DFT results

(010)-oriented ScNiP surface [Pnma, No. 62], 5.6-Å-thick slab by vdW-DF3-opt2 (remark: doubtful: it includes the strain energy of another functional's geometry) => surface energy γ 2.20 J m-2
(100)-oriented Mg2ZnN2 surface [C2/m, No. 12], 9.3-Å-thick slab by BEEF-vdW => conduction band minimum below the vacuum level 3.75 eV
LaPtNi2Pd2 [Cmmm, No. 65] by SG4 => Debye temperature ΘD from the average sound velocity 327.9 K
K2Na3AuO4 [C2/m], neutral K vacancy, 30-atom cell, from the pure elements by HSE (remark: doubtful: it includes the strain energy of another functional's geometry) => formation energy E_f 2.67 eV